Crystal  Space group  Case  Theory  Remark  ⁹¹Zr anisotropic hyperfine coupling constant b (A∥ = a + 2b) [MHz]
monoclinic ZrO<sub>2</sub>  P2<sub>1</sub>/c  aluminum incorporated on the zirconium sublattice complexed with yttrium incorporated on the zirconium sublattice, charge -1, spin 1/2, about C1 symmetry, nucleus: Zr with 7 O at 2.03 to 2.35 Å, 2.17 Å from the atom with the most spin  PBEsol on HSE06 geometries  this charge is never the stable one; the isotropic part lacks core polarization  -0.94